* hcp Cu (P63/mmc), (0001) surface, 6.4 Å film: PBE electron work function 4.8 eV; vs experiment: Cu (Fm-3m): work function 4.47 eV (mean of literature values)
* trigonal InAg3 (P-3m1), point defect V_Ag^0 (next to 9 Ag and 3 In), 36-atom cell: LDA (remark: doubtful) average DOS within approximately ±0.4 eV of the Fermi level 0.298 states/eV per atom